First-principles data

We ran optB88-vdW on Ti₃Pt₂Ga (#123) (remark: without LO-TO splitting) and found that its highest-frequency Γ mode without LO–TO splitting is 291 cm^-1.